PBEsol+D3 predicts that Sb4SiSe4S4 (Imm2) has a mean atomic volume of 26 Å^3/atom. DFT-HSE06 predicts that the (112̄0) surface plane of AlMo₂C (R3m, rhombohedral) (9.0 Å film) has a calculated electronic band gap of 0.0 eV. HISS gives the (010) surface plane of ordered CdS₀.₂Se₀.₄Te₀.₄ (Cm, monoclinic) (4.4 Å film) an ionisation energy of 6.4 eV. DFT-PBEsol gives a slab cut parallel to the (112̄0) plane of ordered Ga₀.₇₅Al₀.₂₅P₀.₂₅Sb₀.₇₅ (about 8 Å thick (on the ordered crystal's own axes), with Bi for the outermost Sb) an ionisation energy of 4.5 eV.